Calculated properties

| Compound | Space group | Theory | Remark | Total-energy difference E − E_Amm2 [meV atom⁻¹] |
|---|---|---|---|---|
| cubic barium titanate | - | WC | - | 3.60 |
| NaLaZr2O6 | Cm | r2SCAN meta-GGA | doubtful: it includes the strain energy of another functional's geometry | 0.04 |